DFT results

At the r²SCAN+D3(BJ)-ATM level, Ge incorporated on the P sublattice (site 1 of 2) in NaP₂SbS₆ in #4 (site fraction 1/8) (remark: doubtful: it includes the strain energy of another functional's geometry) shows an energy of substitution of 1.18 eV. According to DFT-HSE06, O substituting for N in HfTiN2 in R-3m (1 in 14) has an energy of substitution of -1.35 eV. At the r²SCAN+rVV10 level, Ni substituting for Mo (site 1 of 2) in β′-MoO3 in P21/c (1 in 8) (remark: doubtful: it includes the strain energy of another functional's geometry) shows an energy of substitution of 9.28 eV. At the optPBE-vdW level, C incorporated on the N sublattice (site 1 of 3) in hafnium niobium nitride HfNb₂N₃ in #187 (site fraction 1/24) (remark: doubtful: it includes the strain energy of another functional's geometry) shows an energy of substitution of 1.40 eV. At the r²SCAN+D4 level, I incorporated on the Se sublattice in CuKCs₄O₂Se in #123 (site fraction 1/4) shows an energy of substitution of 0.30 eV. According to DFT-PBEsol, Ga incorporated on the Ge sublattice (4-fold site) in lanthanum nickel silver germanide La₂Ni₄AgGe₃ in #21 (site fraction 1/9) has an energy of substitution of 0.36 eV. According to MS0, As incorporated on the O sublattice (site 2 of 4) in cesium lithium titanium oxide Cs₂Li₂TiO₄ in #2 (site fraction 1/16) (remark: doubtful: it includes the strain energy of another functional's geometry) has an energy of substitution of 5.14 eV. According to DFT-r2SCAN, Nb incorporated on the Zn sublattice in zinc telluride (site fraction 1/16) has an energy of substitution of 2.64 eV. At the DFT-PBEsol level, Ti incorporated on the vanadium sublattice in copper vanadium sulfide Cu₃VS₄ in #121 (site fraction 1/4) shows an energy of substitution of -0.94 eV. At the SevenNet-0 (machine-learned potential) level, W incorporated on the Ir sublattice in A15 IrV₃ (site fraction 1/8) shows an energy of substitution of 1.43 eV. According to optPBE-vdW, Cd substituting for Sn in Pd5SnGe in P4/mmm (1 in 4) (remark: doubtful: it includes the strain energy of another functional's geometry) has an energy of substitution of 0.59 eV. At the DFT-r2SCAN level, Zr incorporated on the Ti sublattice (site 2 of 3) in titanium tungsten aluminum carbide Ti₃WAl₂C₂ in #156 (site fraction 1/12) shows an energy of substitution of 0.48 eV. According to BEEF-vdW, Cr incorporated on the vanadium sublattice in V₄PS₈ in #216 (site fraction 1/8) (remark: doubtful: it includes the strain energy of another functional's geometry) has an energy of substitution of 0.52 eV. According to DFT-r2SCAN, Te incorporated on the As sublattice (site 1 of 2) in B₄PAs₂Sb in #8 (site fraction 1/12) has an energy of substitution of 2.58 eV. According to DFT-PBEsol, Ta incorporated on the Ti sublattice (14-fold site) in AlInCu₂Ni₂Ti₂ in #115 (site fraction 1/8) has an energy of substitution of 0.74 eV. According to r²SCAN+rVV10, Se incorporated on the Te sublattice in ordered Cd₀.₇₅Hg₀.₂₅Te in #121 (site fraction 1/16) (remark: doubtful: it includes the strain energy of another functional's geometry) has an energy of substitution of -0.27 eV. According to DFT-PBEsol, Cl incorporated on the Se sublattice in CuY₄SeS₂ in #10 (site fraction 1/4) has an energy of substitution of 0.62 eV. At the MACE-MPA-0 (machine-learned potential) level, O incorporated on the S sublattice in HfCuNS in #166 (site fraction 1/8) shows an energy of substitution of -1.45 eV. At the r²SCAN+SOC level, Zn incorporated on the Ga sublattice in zirconium gallium antimonide Zr₂GaSb₃ in #115 (site fraction 1/4) shows an energy of substitution of 0.36 eV. According to TM, Cd incorporated on the Mg sublattice (13-fold site) in Mg-Sc-Cu compound Mg₃Sc₄Cu in #123 (site fraction 1/12) (remark: doubtful: it includes the strain energy of another functional's geometry) has an energy of substitution of -0.52 eV. According to DFT-HSE06, Na incorporated on the Pb sublattice (next to 3 Se and 3 Te) in Pb₄SSe₂Te in #160 (site fraction 1/16) (remark: doubtful: it includes the strain energy of another functional's geometry) has an energy of substitution of -0.30 eV. At the r²SCAN+SOC level, Cs incorporated on the Ba sublattice in cubic MoBaO₃ (site fraction 1/8) (remark: doubtful) shows an energy of substitution of 2.98 eV. At the DFT (LDA) level, Mo incorporated on the Ge sublattice in L12 Ni₃Ge in #221 (site fraction 1/8) (remark: doubtful: it includes the strain energy of another functional's geometry) shows an energy of substitution of 1.27 eV. According to DFT-HSE06, Te incorporated on the As sublattice (next to 3 Al and 1 In) in Al₃In₅As₂Sb₆ in #6 (site fraction 1/4) (remark: doubtful) has an energy of substitution of 0.72 eV.